DFT results

1. Zr₃Ru₂Cu in Cmmm: MS-B86bl density of states N(E) averaged over approximately EF ± 0.2 eV 0.611 states/eV per atom
2. Fe₂Co₇Pt₃ in Cm: r2SCAN (remark: doubtful: it relaxed to a cell whose proportions differ from the given one's by over 8%) volume 12 Å^3/atom
3. Ti₅Fe₄Ni in P4/mmm: r2SCAN ΔEf -0.2 eV atom⁻¹
4. HfTi4C5 in R-3m: r2SCAN volume 11 Å^3/atom